Calculated properties

* BaB2GeO6 (R-3), P_O defect, 1 of 24 replaced: RS-DDH computed maximum gap around the Fermi energy 4.000 eV, computed energy gap between occupied and unoccupied states 4.000 eV, total spin magnetic moment of the cell 1 μ_B, largest atomic spin magnetic moment 0.308 μ_B
* delafossite silver indium oxide (R-3m), Sb_In defect, x_Sb = 14.3%: DD-PBE0 computed maximum gap around the Fermi energy 1.238 eV, computed energy gap between occupied and unoccupied states 1.238 eV; vs measured: undoped AgInO2 (α, delafossite, R-3m): band gap = 1.92 eV
* CuLaCaSSe2 (Cmcm): HSE06 computed maximum gap around the Fermi energy 1.860 eV, computed energy gap between occupied and unoccupied states 1.860 eV
* InNbO4 (P2/c), Ga substituting for In, 1 in 4: vdW-DF2 computed maximum gap around the Fermi energy 3.130 eV, computed energy gap between occupied and unoccupied states 3.130 eV